{"compound": "gaseous TiCl3(NHEt)", "method": "PBE0-D3(BJ)", "r_min(Ti–Cl), centre to ligand [Å]": 2.184, "longest Ti-Cl bond length, centre to ligand [Å]": 2.199, "coordination bond length Ti-N, central atom to ligand [Å]": 1.826, "central Ti atomic charge from intrinsic atomic orbitals [e]": 1.24, "Q_Bader of the central Ti [e]": 2.08}
{"compound": "gaseous TiCl3(acac)⁻", "system": "doublet, anion of: (acetylacetonato)trichlorotitanium", "method": "ωB97X-D3(BJ)", "shortest central atom–ligand distance d(Ti–Cl) [Å]": 2.307, "longest center-to-ligand Ti–Cl distance [Å]": 2.350, "shortest central atom–ligand distance d(Ti–O) [Å]": 1.994, "longest center-to-ligand Ti–O distance [Å]": 2.127, "smallest Cl–Ti–Cl valence angle [degrees]": 96, "largest chlorine–titanium–chlorine bond angle [degrees]": 123}
{"compound": "gaseous TiCl3(OSiH3)⁺", "system": "doublet, cation of: trichloro(siloxo)titanium", "method": "ωB97X-D3(BJ)", "remark": "the ion is at best metastable", "shortest central atom–ligand distance d(Ti–Cl) [Å]": 2.125, "longest center-to-ligand Ti–Cl distance [Å]": 2.266, "Ti-O internuclear distance [Å]": 1.687, "smallest Cl–Ti–Cl valence angle [degrees]": 72, "largest chlorine–titanium–chlorine bond angle [degrees]": 118, "smallest angle subtended at titanium by its chlorine and oxygen neighbours [degrees]": 113}